Simulation summary

Q: What does r2SCAN give for orthorhombic CuIrLa<sub>2</sub> (space group Amm2)?
A: The 450 nm reflectance is 50 %, the 550 nm reflectance is 52 %, the 633 nm reflectance is 56 % and the 650 nm reflectance is 56 %.

Task: estimate the r2SCAN result for tetragonal BiTi<sub>4</sub>Sb (space group I4mm).
Answer: 450 nm reflectance 40 %, 550 nm reflectance 43 %, 633 nm reflectance 48 % and 650 nm reflectance 48 %

Q: What does r2SCAN give for PdPtGa (space group Pnma)?
A: The 450 nm reflectance is 51 %, the 550 nm reflectance is 60 %, the 633 nm reflectance is 63 % and the 650 nm reflectance is 64 %.

Q: What does r2SCAN give for orthorhombic In<sub>5</sub>Mg (space group Cmmm)?
A: The 450 nm reflectance is 91 %, the 550 nm reflectance is 91 %, the 633 nm reflectance is 91 % and the 650 nm reflectance is 91 %.